Within HSE06, RuIrCu3Al5 [Cm] is found to have a volume of 14 Å³ per atom.

Within SOGGA11, S substituting for Cl (site 2 of 2) in Na2CaPbCl6 [R3] (1 in 18) (remark: doubtful: it includes the strain energy of another functional's geometry) is found to have a substitution energy of 3.0 eV.

The (11-20) surface of Mg2CdZnO4 [P3m1] (6.7 Å film) was studied in r²SCAN, where its electron affinity equals 3.7 eV.

Within LDA, BaMgCdPAs [Cmc21] is found to have a calculated band gap of 0.2 eV.

SrMgPt2Sn [I-4m2] was studied in HSE06 (remark: doubtful: it includes the strain energy of another functional's geometry), where its formation energy equals -0.9 eV per atom.

The Li(Ag) defect in Sr7Ag3 [P63mc] (16.7% Li) was studied in r2SCAN+SOC, where its density of states within about 0.4 eV of the Fermi level equals 0.896 states/eV per atom.

Within PBEsol, a thin (010)-oriented layer of PtPd4Bi (about 8 Å thick (on the ordered crystal's own axes), with Au for the outermost Pd) is found to have a work function of 5.2 eV.

Within PBEsol, the V(Li)^{0} defect in LiLa2CuO2S2 [P-4m2] (32-atom cell, from the pure elements) is found to have a formation energy of 2.5 eV.

Within PBEsol+SOC, TiV3N4 [Pm-3m] is found to have a density of states within about 0.4 eV of the Fermi level of 0.771 states/eV per atom.

Within r2SCAN+D3(BJ), the Br(Se) defect (site 4 of 4) in Pt5PdSe12 [C2/m] (1 in 24) is found to have a substitution energy of 0.2 eV.

Within PET-OMAD-S (machine-learned potential), SrAg2SnS2Se2 [C2] is found to have a volume of 24 Å³ per atom.

The (11-20) face of Ti4AlSiC2 [P-6m2] (4.5 Å film) was studied in HSE06, where its work function equals 3.5 eV.

Pd5Au2Sb [I4/mmm] was studied in PET-OMat-S (machine-learned potential), where its lowest optical phonon at the zone centre (negative if imaginary) equals 78.54 cm⁻¹.

Within rev-vdW-DF2, the Al(Co)^{0} defect in TaCoAl2 [P4/mmm] (32-atom cell, from the pure elements) (remark: doubtful: it includes the strain energy of another functional's geometry) is found to have a formation energy of 2.0 eV.

Within HSE06, MgTiIrAl [F-43m] (remark: doubtful: it includes the strain energy of another functional's geometry) is found to have a formation energy of -0.8 eV per atom.

Within optB88-vdW, the Mo(Re)^{0} defect (next to 6 S) in MoReS3Se [Cm] (24-atom cell, from the pure elements) (remark: doubtful: it includes the strain energy of another functional's geometry) is found to have a formation energy of -1.7 eV.

The Nb(Ta) defect in TiTaCo2Al4 [Pmm2] (1 in 4) was studied in r2SCAN+rVV10, where its density of states within about 0.4 eV of the Fermi level equals 0.459 states/eV per atom.

Ba7Tl12Zn2S14 [P1] (middle pair) was studied in HSE06 (remark: doubtful: it includes the strain energy of another functional's geometry), where its interaction energy of the pair (negative for attraction) equals -0.543 eV.

Within optB88-vdW, the Ir(Pt) defect in YbPt3 [Pm-3m] (1 in 24) (remark: 4f moments left out) is found to have a density of states within about 0.4 eV of the Fermi level of 0.774 states/eV per atom, a net spin moment of the cell of 0.002 μB and a largest spin moment on one atom of 0.000 μB.

Within PBEsol, the Sb(Bi) defect in Nb5Bi [C2/m] (1 in 4) is found to have a substitution energy of -1.1 eV.

RhCo [P4mm] was studied in r²SCAN, where its net magnetic moment equals 1.4 μB per atom.

The (010) face of Co2PtNi4 [Imm2] (7.0 Å film) was studied in PBEsol, where its work function equals 5.0 eV.

HgZnSTe [P2] was studied in mBEEF (remark: doubtful: it includes the strain energy of another functional's geometry), where its formation energy equals -0.3 eV per atom.

Within r²SCAN, the W(Sc) defect in YSc2InN [P2/m] (1 in 12) is found to have a density of states within about 0.4 eV of the Fermi level of 0.481 states/eV per atom.